Computed values

| compound | space group | system | method | principal component of A(¹⁴N) with the smallest absolute value [MHz] | intermediate-magnitude principal value of the ¹⁴N hyperfine tensor [MHz] | largest-magnitude principal component of the nitrogen-14 hyperfine interaction [MHz] | core-polarization contribution to the ¹⁴N isotropic hyperfine coupling constant [MHz] |
|---|---|---|---|---|---|---|---|
| beta-Si3N4 | P63/m | Ti on Si's site next to a vacancy of N, charge 0, spin 1/2, on the N site with 3 Si at a mean 1.73 Å, about Cs symmetry, nucleus: N with 2 Si at 1.71 Å and 1 Ti at 2.00 Å, 2.0 Å from the atom with the most spin | HSE06 | -3.37 | -3.75 | 4.39 | -2.27 |